formula  system  theory  remark  result
reaction RuO(EtCp)* → Ru(EtCp)* + O* on Ru(0001)  -  rev-vdW-DF2  this method missed its lab check  forward activation barrier from the adsorbed reactant 0.16 eV
the reaction Mo((CH3)3CN)2(N(CH3)2)2* → Mo((CH3)3CN)2(N(CH3)2)* + N(CH3)2* on Mo(110) precovered with 3.4 N(CH3)2 per nm²  1.75 nm² cell  rev-vdW-DF2  this method missed its lab check on clean surfaces' barriers  forward activation barrier from the adsorbed reactant 0.83 eV; energy of the activated complex relative to the reactant in the gas phase 0.30 eV